Computed values

* Σ9(221) symmetric [11̄0] tilt boundary in face-centered cubic copper: r2SCAN minimum Cu-Cu internuclear distance 2.36 angstrom